crystal & theory & rms displacement at 298 K (Sc, a) [Å] & rms displacement at 298 K (Sc, b) [Å] & rms displacement at 298 K (Sc, c) [Å] & rms displacement at 298 K (O, a) [Å] & rms displacement at 298 K (O, b) [Å] & rms displacement at 298 K (O, c) [Å] \\
\hline
monoclinic ScOF & r2SCAN & 0.061 & 0.060 & 0.063 & 0.077 & 0.065 & 0.067 \\